First-principles data

ScInGaN3 [P3m1] was studied in GGA-PBEsol, where its theoretical bandgap equals 1.56 eV.